{"compound": "ruthenium silicide Ru3Si", "space_group": "Fm-3m", "method": "r²SCAN", "N(E) within ~0.2 eV of E_F [states/eV per atom]": 0.891, "Fermi-surface average of v_F [10⁵ m/s]": 2.679, "spin polarisation of the electronic states near the Fermi level [%]": 30.53, "highest spin moment of any atom [μ_B]": 1.744}
{"compound": "Y4AsSbBi2", "space_group": "P2/m", "method": "HSE", "N(E) within ~0.2 eV of E_F [states/eV per atom]": 0.090}
{"compound": "barium gold zinc silicide BaAuZn2Si", "space_group": "I4mm", "method": "vdW-DF3-opt2", "N(E) within ~0.2 eV of E_F [states/eV per atom]": 0.373}
{"compound": "copper hafnium antimonide CuHf2Sb3", "space_group": "P-4m2", "method": "GGA-PBEsol", "N(E) within ~0.2 eV of E_F [states/eV per atom]": 0.562, "Hill shear modulus [GPa]": 52.52, "Hill Young's modulus E_H [GPa]": 135.4, "C11 [GPa]": 157.9, "C12 [GPa]": 85.38, "C13 [GPa]": 74.56}
{"compound": "Ti2TaCd", "space_group": "Fm-3m", "method": "HSE", "N(E) within ~0.2 eV of E_F [states/eV per atom]": 0.955, "Fermi-surface average of v_F [10⁵ m/s]": 3.528}
{"compound": "HfReS2Te2", "space_group": "P3m1", "method": "HSE", "N(E) within ~0.2 eV of E_F [states/eV per atom]": 0.330}
{"compound": "Ga4AsBi3", "space_group": "P-43m", "method": "OFR2", "N(E) within ~0.2 eV of E_F [states/eV per atom]": 0.059}
{"compound": "SnPbSi2Te6", "space_group": "P312", "method": "rVV10", "N(E) within ~0.2 eV of E_F [states/eV per atom]": 0.473}
{"compound": "potassium mercury oxide K6Hg3O", "space_group": "C2/m", "system": "at 2 GPa", "method": "DFT-LDA", "N(E) within ~0.2 eV of E_F [states/eV per atom]": 0.521}
{"compound": "VO2", "space_group": "Pnnm", "system": "on the lattice of MnO2", "method": "DFT-LDA", "N(E) within ~0.2 eV of E_F [states/eV per atom]": 0.521, "spin polarisation of the electronic states near the Fermi level [%]": 81.16, "highest spin moment of any atom [μ_B]": 1.086}
{"compound": "TiRu2", "space_group": "P-6m2", "system": "on the lattice of MoRu2", "method": "GGA-PBEsol", "N(E) within ~0.2 eV of E_F [states/eV per atom]": 1.108, "isotropically averaged Drude plasma energy [eV]": 4.853, "basal-plane Drude plasma energy ħω_p [eV]": 5.466, "Drude plasma frequency for light polarized along c [eV]": 3.302, "⟨ρλ⟩ (orientational average) [10⁻¹⁶ Ω m²]": 8.002, "ρλ figure of merit for basal-plane transport [10⁻¹⁶ Ω m²]": 7.165}
{"compound": "barium yttrium silicide BaY2Si6", "space_group": "R-3m", "method": "PBEsol+SOC", "remark": "doubtful", "N(E) within ~0.2 eV of E_F [states/eV per atom]": 0.519}
{"compound": "La2CoSn intermetallic", "space_group": "R3m", "system": "+1.6% biaxial strain in the (11-20) plane", "method": "GGA-PBEsol", "N(E) within ~0.2 eV of E_F [states/eV per atom]": 0.920, "Fermi-surface average of v_F [10⁵ m/s]": 2.400, "ΔE vs. the undeformed cell [meV/atom]": 2.515, "direction-averaged in-plane stress σ_ip (positive for tension) [GPa]": 0.986}
{"compound": "Ta4TiCN4", "space_group": "P3m1", "method": "LDA (VWN)", "N(E) within ~0.2 eV of E_F [states/eV per atom]": 0.496, "highest spin moment of any atom [μ_B]": 0.000}
{"compound": "TaNiCuAl intermetallic", "space_group": "F-43m", "method": "SCAN", "N(E) within ~0.2 eV of E_F [states/eV per atom]": 0.422, "Fermi-surface average of v_F [10⁵ m/s]": 4.869}
{"compound": "Cu", "system": "+1% biaxial strain in the (110) plane", "method": "r²SCAN", "N(E) within ~0.2 eV of E_F [states/eV per atom]": 0.287, "Fermi-surface average of v_F [10⁵ m/s]": 11.38, "isotropically averaged Drude plasma energy [eV]": 9.213, "⟨ρλ⟩ (orientational average) [10⁻¹⁶ Ω m²]": 6.629, "ΔE vs. the undeformed cell [meV/atom]": 2.203, "direction-averaged in-plane stress σ_ip (positive for tension) [GPa]": 2.856, "experimental value": "unstrained Cu (Fm-3m): plasma energy = 9.3 eV (optical constants)"}
{"compound": "AgBrCl", "space_group": "P21/m", "system": "-1% uniaxial strain along [010]", "method": "r²SCAN+D3(BJ)", "N(E) within ~0.2 eV of E_F [states/eV per atom]": 0.721, "ΔE vs. the undeformed cell [meV/atom]": 0.366, "applied uniaxial stress (σ > 0 for tension) [GPa]": -0.464}
{"compound": "CdLaSn", "space_group": "P63/mmc", "method": "PBEsol+SOC", "N(E) within ~0.2 eV of E_F [states/eV per atom]": 0.694}
{"compound": "HfPdCuGa2 intermetallic", "space_group": "I-4m2", "method": "HSE12s+SOC", "N(E) within ~0.2 eV of E_F [states/eV per atom]": 0.478}
{"compound": "WNbCSi", "space_group": "Pmm2", "method": "r²SCAN+SOC", "N(E) within ~0.2 eV of E_F [states/eV per atom]": 0.444, "Fermi-surface average of v_F [10⁵ m/s]": 3.890}
{"compound": "Pt2NiIn intermetallic", "space_group": "P4/mmm", "method": "r²SCAN+SOC", "N(E) within ~0.2 eV of E_F [states/eV per atom]": 0.582, "highest spin moment of any atom [μ_B]": 0.663, "largest single-atom μ_orb (magnitude) [μ_B]": 0.026}
{"compound": "hexagonal Ni3Sn", "system": "+0.8% biaxial strain in the (10-10) plane", "method": "r²SCAN+rVV10", "N(E) within ~0.2 eV of E_F [states/eV per atom]": 0.576, "ΔE vs. the undeformed cell [meV/atom]": 1.652, "direction-averaged in-plane stress σ_ip (positive for tension) [GPa]": 2.670}
{"compound": "ZnMn4S2Te3", "space_group": "R3m", "method": "GGA-PBEsol", "N(E) within ~0.2 eV of E_F [states/eV per atom]": 0.475, "spin polarisation of the electronic states near the Fermi level [%]": -45.94, "highest spin moment of any atom [μ_B]": 4.300}
{"compound": "Pd4Au3Al intermetallic", "space_group": "I4/mmm", "method": "r²SCAN", "N(E) within ~0.2 eV of E_F [states/eV per atom]": 0.191}